Computed values

| formula | case | functional | remark | excess stress per face along the cell's 4.95 Å edge (positive if tensile) [N/m] | excess stress per face perpendicular to the cell's 4.95 Å edge (positive if tensile) [N/m] | magnitude of the shear excess stress per face along the cell's 4.95 Å edge [N/m] |
|---|---|---|---|---|---|---|
| a free-standing (001) film of 2 cation layers cut from non-polar orthorhombic (Pbcn) Hf0.5Zr0.5O2 | indexed on a 5.0 × 5.7 × 5.2 Å cell, Hf and Zr in alternate planes, bare | r2SCAN+rVV10 | not checked against measurements; the film left that phase as it relaxed, and what it became depends on the search | 0.43 | 3.05 | 4.70 |